Simulation summary

- kesterite SnZnAg2Te4: HSE computed smallest direct band-gap energy Eg,dir 0.85 eV
- Bi2CaTe4 (R-3m): HSE computed smallest direct band-gap energy Eg,dir 1.09 eV
- SnIn2ZnP4 (I-42m): HSE computed smallest direct band-gap energy Eg,dir 1.52 eV
- Ag2BeGeO4 (I-4): HSE computed smallest direct band-gap energy Eg,dir 2.52 eV
- MgCu2SiSe2S2 (C2): r²SCANh computed smallest direct band-gap energy Eg,dir 2.53 eV, computed E_gap with SO coupling 2.50 eV, crystallographic density Dx 4.12 g/cm3, formation energy with respect to competing phases 15 meV per atom
- CaY2O4 (Pnma): PBE0 computed smallest direct band-gap energy Eg,dir 6.13 eV, crystallographic density Dx 4.84 g/cm3, formation energy with respect to competing phases 68 meV per atom
- potassium tetraperoxotantalate (I-42m): r²SCAN computed smallest direct band-gap energy Eg,dir 4.11 eV
- AlICl2 (C2/m): HSE computed smallest direct band-gap energy Eg,dir 4.98 eV
- orthorhombic antimony sulfide: r²SCAN+rVV10 computed smallest direct band-gap energy Eg,dir 1.33 eV [experiment: smallest direct gap 1.72 eV (single crystal, direct, optical absorption)]
- Li2Cs2GeO4 (P-1): HSE computed smallest direct band-gap energy Eg,dir 5.42 eV
- Ca2Sn3O8 (C2/m): HSE computed smallest direct band-gap energy Eg,dir 4.66 eV
- RhLaTeO6 (P-31c): HSE computed smallest direct band-gap energy Eg,dir 4.18 eV
- SrO3 (Aea2): HSE computed smallest direct band-gap energy Eg,dir 4.48 eV, computed E_gap with SO coupling 4.48 eV
- GeSiTe3 (P-1): HSE computed smallest direct band-gap energy Eg,dir 1.67 eV
- LaGaTe2 (P21/m): HSE computed smallest direct band-gap energy Eg,dir 1.60 eV, computed E_gap with SO coupling 1.47 eV
- Nb8RaO14 (Pbam): HSE computed smallest direct band-gap energy Eg,dir 0.86 eV
- Sn2TiO6 (P42/mnm): HSE computed smallest direct band-gap energy Eg,dir 3.58 eV, crystallographic density Dx 6.15 g/cm3, formation energy with respect to competing phases 39 meV per atom
- lithium gallate (Pna21): r²SCAN+rVV10 computed smallest direct band-gap energy Eg,dir 3.94 eV [experiment: band gap 5.6 eV (orthorhombic)]
- K2NiF4-type ZrBa2O4: r²SCANh computed smallest direct band-gap energy Eg,dir 4.63 eV, computed E_gap with SO coupling 4.46 eV, crystallographic density Dx 6.06 g/cm3, formation energy with respect to competing phases -9 meV per atom
- MnCa3O4 (R-3m): HSE computed smallest direct band-gap energy Eg,dir 4.30 eV
- magnesium hafnate (R-3): HSE computed smallest direct band-gap energy Eg,dir 6.80 eV, computed E_gap with SO coupling 6.75 eV, crystallographic density Dx 7.25 g/cm3, formation energy with respect to competing phases 55 meV per atom
- Al2CuAgS4 (I-4): HSE computed smallest direct band-gap energy Eg,dir 3.04 eV
- HgAg2GeS4 (Pna21): HSE computed smallest direct band-gap energy Eg,dir 1.52 eV
- germanium diselenide (P-3m1): HSE06+D3 computed smallest direct band-gap energy Eg,dir 1.17 eV, crystallographic density Dx 5.93 g/cm3, formation energy with respect to competing phases 106 meV per atom [experiment: GeSe2 (P21/c): band gap 2.5 eV (crystalline); GeSe2 (orthorhombic): density 4.345 g/cm³]